Rh2CoGa (Fm-3m) (transition: Curie) was studied in PBE linear response, Monte Carlo, where its Curie temperature by linear response equals 698 K.
Si<sub>3</sub>As<sub>2</sub>O<sub>9</sub> (I-43m, no. 217) was studied in r2SCAN+rVV10, where its volume equals 12.8 Å³ per atom.
SbTeI (C2/m, no. 12) was studied in GW (G0W0@r2SCAN), where its theoretical band gap equals 1.39 eV. Measurements on SbTeI (phase not stated) find an optical gap of 1.28 eV (in the basal plane, light polarised E perpendicular to c).
Ga<sub>7</sub>As<sub>5</sub>Se<sub>2</sub>I<sub>2</sub> (Imm2, no. 44) was studied in r2SCAN+rVV10, where its theoretical excess of a free layer's least direct gap over its band gap equals 0.00 eV, its depth of a free layer's highest filled level below the vacuum's equals 5.99 eV, its step in the vacuum level across a free layer equals 0.00 eV, its theoretical excess of a free layer's band gap over the crystal's equals 0.27 eV and its net moment of a free layer equals 0 μB per nm².
Within HSE06, sodium indium bromide (Na<sub>2</sub>InBr<sub>3</sub>) (Immm, no. 71) is found to have a theoretical least direct gap of 3.02 eV.
thallium tin fluoride (TlSn<sub>2</sub>F<sub>7</sub>) (P312, no. 149) was studied in r2SCAN+rVV10, where its magnetic moment equals 0.00 μB per atom.
Within r2SCAN, of the electrons alone, at long wavelengths, cesium lutetium fluoride (CsLuF<sub>4</sub>) (P4/nmm, no. 129) is found to have a refractive index of 1.473 and a birefringence of 0.011.
TeS (P3<sub>2</sub>21, no. 154) was studied in r2SCAN, of the electrons alone, where its birefringence equals 0.645 and its refractive index equals 3.210.
Within Boltzmann transport at a constant relaxation time (r2SCAN's bands fitted to HSE06's, with spin-orbit coupling), lutetium copper telluride (LuCuTe<sub>2</sub>) (P3m1, no. 156) (temperature: 600, bands: hse06, doping: 20) is found to have a Seebeck coefficient with 10²⁰ holes per cm³ at 600 K from the bands alone of 126 μV/K, a conductivity mass with 10²⁰ holes per cm³ at 600 K of 0.37 mₑ, a complexity factor with 10²⁰ holes per cm³ at 600 K of 1.6, a peak power factor with holes at 600 K for 10 fs of 12.2 μW/(cm K²), a peak power factor with holes at 600 K for 10 fs along the best axis of 12.7 μW/(cm K²) and a ratio of the best axis's peak power factor with holes at 600 K to the worst axis's at that doping of 1.1.
Within r2SCAN, NaScS2 (R-3m) is found to have a formation energy of -2.02 eV per atom.
Within r2SCAN+rVV10, Nd<sub>4</sub>As<sub>5</sub>Te<sub>3</sub> (Pm, no. 6) is found to have a spin polarisation of the current, negative for the minority spin of 0.0 %, a root-mean-square Fermi velocity of 3.85 10⁵ m/s, a lowest plasma frequency of any direction of 1.34 eV, a resistivity times mean free path of 56.2 10⁻¹⁶ Ω m², a resistivity times mean free path, along the best axis of 36.6 10⁻¹⁶ Ω m² and a resistivity times mean free path, along the worst axis of 94.8 10⁻¹⁶ Ω m².
neptunium technetium carbide (NpTc<sub>3</sub>C) (Pm-3m, no. 221) was studied in r2SCAN, where its bulk modulus equals 238 GPa.
Within r2SCAN, Sm<sub>2</sub>O<sub>2</sub>Se (P-3m1, no. 164) (temperature: 300) is found to have a lattice thermal conductivity in its best direction at 300 K by the Boltzmann equation in r2SCAN of 15.33 W/(m K), a mean lattice thermal conductivity with one isotope of each element at 300 K by the Boltzmann equation in r2SCAN of 14.71 W/(m K), a share of the heat-carrying phonons' scattering that is by four-phonon collisions at 300 K by the Boltzmann equation in r2SCAN of 5 % and a free path beyond which half of the heat is carried at 300 K by the Boltzmann equation in r2SCAN of 45.7 nm.
RhAsS (P2<sub>1</sub>3, no. 198) was studied in r2SCANh, where its volume equals 16.2 Å³ per atom.
Ga<sub>3</sub>Si<sub>5</sub>P<sub>2</sub> (Pmma, no. 51) was studied in PBEsol, where its formation energy equals -0.12 eV per atom.
thallium bismuth fluoride (Tl<sub>2</sub>BiF<sub>7</sub>) (Cm, no. 8) was studied in G0W0 with spin-orbit coupling, where its theoretical band gap equals 5.36 eV.